| Compound | Symmetry | Case | Method | Remark | Result |
|---|---|---|---|---|---|
| Mo$_{3}$Al | Pm-3n | V_Al–Ar complex | DFT (r2SCAN) | not checked against measurements | log10 of the vacancy concentration per host atom required to trap 50% of the Ar at 100 °C -85.2; log10 of the vacancy concentration per host atom required to trap 50% of the Ar at 400 °C -47.9; log10 of the vacancy concentration per host atom required to trap 50% of the Ar at 800 °C -30.6 |
| monoclinic HfO$_{2}$ | - | barium substitutional on hafnium adjacent to a tantalum substitutional on hafnium, charge -2, spin 1/2, about C1 symmetry, nucleus: Hf with 7 O at 2.04 to 2.24 Å, 4.02 Å from the atom with the most spin | hybrid DFT (HSE06) | hardly checked against measurements for such a metal; the isotropic part lacks core polarization | ¹⁷⁷Hf isotropic hyperfine parameter a$_{iso}$ 5.61 MHz; axial part (A∥ − A$_{iso}$)/2 of the ¹⁷⁷Hf hyperfine tensor 0.45 MHz |
| an O vacancy near the interface of monoclinic ZrO2(001) on amorphous SiO2 | - | 1.8 Å into the monoclinic ZrO2 from interface 2, at a site bonded to 3 Zr | hybrid DFT (HSE06) | one site in one model | net magnetic moment (spin only) in charge state +2 0.00 μ_B; minimum zirconium–zirconium separation across the vacancy in the +2 charge state 3.85 angstrom |
| elementary step HCOOH* → HCOO* + H* on N(CH$_{3}$)$_{2}$-covered Mo(321) with 3.6 preadsorbed N(CH$_{3}$)$_{2}$ per nm² | - | cell cross-section 1.11 nm^2 | RPBE//rev-vdW-DF2 | any barrier to entering the layer is left out | transition-state level on the energy profile, with the gas-phase reactant as zero 0.44 eV |